With MACE-MPA-0 (machine-learned potential), we obtain for Fe7Pt8Ni (Cmmm) a softest optical mode frequency at q = 0 (negative if unstable) of 57.26 cm⁻¹. Calculations on a two-dimensional (2D) nanosheet of NbCoTe2 (+2% biaxial strain in its plane) with MACE-MPA-0 (machine-learned potential) yield a softest optical mode frequency at q = 0 (negative if unstable) of 32.52 cm⁻¹.